Simulation summary

CuNi3 (#187) was studied in r²SCAN, where its mean Bader atomic volume of nickel equals 10.8 Å3 and its mean Bader atomic volume of copper equals 10.8 Å3. Within r²SCAN+rVV10, C24H16Cl4Hg2N6 (P-1) is found to have a mean Bader atomic volume of mercury of 22.1 Å3, a mean Bader atomic volume of carbon of 10.0 Å3, a mean Bader atomic volume of nitrogen of 13.8 Å3, a mean Bader atomic volume of hydrogen of 6.2 Å3 and a mean Bader atomic volume of chlorine of 32.5 Å3. Within r²SCAN+U, CuMgO8S2 (#14) is found to have a mean Bader atomic volume of copper of 10.3 Å3, a mean Bader atomic volume of magnesium of 4.7 Å3, a mean Bader atomic volume of sulfur of 3.4 Å3 and a mean Bader atomic volume of oxygen of 14.5 Å3. MgCoB4 (Pbam) was studied in r²SCAN, where its mean Bader atomic volume of magnesium equals 4.9 Å3, its mean Bader atomic volume of cobalt equals 9.5 Å3 and its mean Bader atomic volume of boron equals 9.0 Å3. Within r²SCAN+U, ClFeO4Se (#129) is found to have a mean Bader atomic volume of iron of 8.0 Å3, a mean Bader atomic volume of selenium of 7.8 Å3, a mean Bader atomic volume of chlorine of 27.2 Å3 and a mean Bader atomic volume of oxygen of 15.2 Å3. BaCaCl6Sn (#163) was studied in r²SCAN+rVV10, where its mean Bader atomic volume of barium equals 28.4 Å3, its mean Bader atomic volume of calcium equals 13.1 Å3, its mean Bader atomic volume of tin equals 22.2 Å3 and its mean Bader atomic volume of chlorine equals 36.4 Å3. Within r²SCAN+rVV10, NaGdTe2 (R-3m) is found to have a mean Bader atomic volume of sodium of 10.1 Å3, a mean Bader atomic volume of gadolinium of 18.8 Å3 and a mean Bader atomic volume of tellurium of 48.8 Å3. Within r²SCAN, Y2Zn2Zr3 (#160) is found to have a mean Bader atomic volume of yttrium of 17.8 Å3, a mean Bader atomic volume of zirconium of 24.4 Å3 and a mean Bader atomic volume of zinc of 25.6 Å3.